First-principles data

The etch step (*O)SiF3 + FNO(g) → *ONO + SiF4(g) (FNO breaking the last Si-O back bond; once the site has reacted with 2 HF) on amorphous SiO2 slab carrying 4.1 F atoms per nm² of surface (at the silicon atom originally bound to fluorine at 1.56, 1.57 and 1.57 Å and to oxygen at 1.60 Å, with the 1.60 Å bond being cleaved, 1.45 nm² slab model) was studied in HSE06-D3(BJ)//r2SCAN+rVV10 with a ωB97M-V cluster correction (remark: not checked against measurements; one patch of a glass that a learned potential made; one site of one small amorphous model; the surface is metastable, as it has a lower form), where its E_ads of the reactant (negative if bound) equals -0.34 eV, its reaction energy from separated reactants to separated products equals 0.34 eV and its energy change on forming the adsorbed products from the separated reactants equals 0.19 eV.